adsorbed cyclo-C(O)CCH2CHCHCHCHCH on the (100) surface of rhodium
functional: rev-vdW-DF2
minimum adsorbate–surface O–Rh distance: 2.05 Å
minimum adsorbate–surface C–Rh distance: 2.04 Å
intramolecular O–C bond length of the adsorbed species: 1.33 Å
maximum C–C bond distance in the adsorbate: 1.53 Å